Simulation summary

Calculations on the reaction HfCp(NMe2)3 → C11H22HfN3* + H* (by C-H scission; HfCp(NMe2)3 = (cyclopentadienyl)tris(dimethylamido)hafnium) at a full inhibitor layer of butanoic acid (bound by nPrCOOH → C4H7O2* + ½ H2; 6.1 per nm²), less one molecule per cell, on bare Cu(111) (1.48 nm² cell) with r2SCAN+rVV10 (remark: an unconfirmed saddle; the inhibitors move aside, over an unknown barrier) yield a Bader charge of the reacting Cu atom at the transition state of 0.07 e, a Bader charge of the reacting C atom at the transition state of 0.53 e and a Bader charge of the reacting H atom at the transition state of -0.21 e.